Computed values

r2SCAN run on AsCl6K2Tl [R3, no. 146] finished: mh* (harmonic average over directions) = 0.370 m₀
mBEEF run on Rb2In4IClBr4 [Cmmm] finished: mean atomic volume = 40.9 Å³/atom
MN15-L run on Pt3Se4Te2 [P3m1, no. 156], pressure: 0.5 GPa finished: calculated Eg = 0.00 eV
rSCAN run on Ti2Ag [I4/mmm] finished: mean atomic volume = 17.0 Å³/atom
vdW-DF-C09 run on ordered TaPTe0.25Se0.75 [C2, no. 5] (remark: doubtful: it includes the strain energy of another functional's geometry) finished: formation energy per atom = -0.66 eV atom⁻¹
r2SCAN run on Cd3Sc3As3Se2S [Cm] finished: one-third of the trace of the high-frequency dielectric tensor = 6.986, n∞ (orientational average) = 2.643
r2SCAN run on CrHf2Mn3 [R-3m, no. 166], uniaxially strained by +1.5% along [1-100], zero transverse strain (remark: doubtful) finished: total magnetic moment per atom = 0.60 μ_B/atom
optB88-vdW run on Au2Bi2Sn [P2_1/m, no. 11] (remark: doubtful: it includes the strain energy of another functional's geometry) finished: formation energy per atom = 0.00 eV atom⁻¹
PET-OMat-S (machine-learned potential) run on Ga2Ge2Sr [P-3m1, no. 164] finished: formation energy per atom = -0.34 eV atom⁻¹
PBEsol run on CaCdCs2Sb2 [P-4m2, no. 115] finished: calculated lowest direct bandgap = 0.804 eV
PET-OMat-S (machine-learned potential) run on ordered Ga0.2In0.8As0.6P0.4 [R3m, no. 160], pressure: 3 GPa (remark: without LO-TO splitting) finished: top zone-centre optical mode = 328 cm^-1
PBEsol run on InSb [I4/m] finished: ρ = 7.236 g/cm3, mean distance to the closest neighbouring atom = 3.026 angstrom, cell length a = 11.78 angstrom, lattice parameter c = 3.132 angstrom, average distance from the Sb site to its 8 nearest neighbors = 3.266 angstrom; vs observed: InSb (cubic, F-43m): density = 5.775 g/cm³ (300 K)